Calculated properties

compound, space group, case, theory, remark, result, experiment
GaAl35As36, P-3m1, -, DFT-r2SCAN, -, energy of formation -0.30 eV/atom, -
Y₅Al₃C₄(100) surface, #127, -, r2SCAN+rVV10, -, surface energy 1.75 J/m2, -
HfGe, Immm, (011) surface, DFT-r2SCAN, -, work function 3.72 eV, -
CrB-type tantalum monoboride(010) surface, -, -, r2SCAN+rVV10, -, work function 4.89 eV, TaB (Cmcm): work function = 2.89 eV
BiCuSb14Te24, Cm, -, r2SCAN+rVV10, -, density 6.46 g/cm³; energy above competing phases 13 meV/atom; cohesive energy 2.77 eV/atom; states at Fermi level 0.34 per eV per atom, -
NdPt₃(211) surface, #221, -, DFT (LDA), -, surface energy 1.86 J/m2, -
Y₃Zn₁₁, #71, -, DFT-r2SCAN, -, density 6.70 g/cm³; energy above competing phases -1 meV/atom; cohesive energy 2.42 eV/atom; states at Fermi level 0.41 per eV per atom, -
MnZnGe, #129, -, DFT-r2SCAN, -, energy of formation -0.07 eV/atom, -
La2Ni3Ge, P-6m2, -, DFT-r2SCAN, the magnetic order is undecided, largest atomic moment 0.35 μB; magnetisation 0.04 T; size of the spin polarisation at Fermi level 3 %; lead of parallel spins over the best other order 0.0 meV per magnetic atom, -
VCr₂C₂, #63, -, DFT-r2SCAN, -, energy of formation -0.17 eV/atom, -
Lu₂ZrO₅, #62, -, DFT-HSE06, -, calculated band gap 4.70 eV, -
LiMgPdGa, #216, -, r2SCAN+rVV10, -, net moment 0.00 μB/atom, -
Bi₈NiGe₇Se₂₀, #156, -, r2SCAN+rVV10, -, density 6.85 g/cm³; energy above competing phases 58 meV/atom; cohesive energy 3.30 eV/atom, -
La₃ZnO(150) surface, #63, -, r2SCAN+rVV10, -, surface energy 1.04 J/m2, -
TaRu₅Si₄, #123, -, DFT-r2SCAN, -, volume 13.0 Å³/atom, -
Ta₂W₅(11-20) surface, #166, -, DFT (LDA), -, work function 4.98 eV, -
wolframite-type scandium tantalate, -, element: O, "HSE06, with a core hole and no reference", -, mean O 1s binding energy with a core hole in HSE06 526.32 eV, -
Ba₂ThO₄, #61, -, DFT-r2SCAN, -, bulk modulus 92 GPa, -
YInSe₂, #166, -, "the study of doping limits (r2SCAN+rVV10, against HSE06's band edges)", -, p-type doping limit above the valence-band top -0.46 eV; n-type doping limit below the conduction-band bottom 1.07 eV, -
Y₆UO₁₂(0001) surface, #148, -, DFT-r2SCAN, -, adsorption energy of H on an anion -1.01 eV, -
pyrochlore Cu₂Hg₂SF₆, -, -, DFT-r2SCAN, -, calculated band gap 0.00 eV, -
UPt₂Ga, #194, -, DFT-r2SCAN, -, bulk modulus 154 GPa, -
TmOCl, R-3m, -, DFT-r2SCAN, -, electronic permittivity by r2SCAN 3.38, -
MnGe₂Se₄, #12, -, r2SCAN+rVV10, -, barrier to sliding 1.84 meV/Å², -
Ho₃AlC₃, #51, -, r2SCAN+D4, -, shear modulus 59 GPa; Young's modulus 146 GPa, -
zinc phosphorus trisulfide, #12, -, "the study of doping limits (r2SCAN+rVV10, against HSE06's band edges)", -, n-type doping limit below the conduction-band bottom 1.62 eV; p-type doping limit above the valence-band top 0.38 eV, -
Ba₃Ge₅(100) surface, #63, -, DFT (LDA), -, work function 2.58 eV, -
fcc thallium, -, -, DFT-r2SCAN, -, calculated band gap 0.00 eV, "Tl (P63/mmc): band gap = 0 eV (a metal, no gap)"
C₆H₈N₄, #14, -, DFT-r2SCAN, -, net moment 0.00 μB/atom, -
TaNiP(013) surface, #62, treated as non-magnetic, DFT-r2SCAN, -, surface energy 1.99 J/m2, -
Ag₂CuSbTe₄, #121, -, DFT-r2SCAN, -, density 6.04 g/cm³; energy above competing phases 50 meV/atom; cohesive energy 2.71 eV/atom; states at Fermi level 0.33 per eV per atom, -
berndtite (tin disulfide), #164, -, G0W0@r2SCAN, -, calculated band gap by G0W0 2.30 eV, band gap = 2.17 eV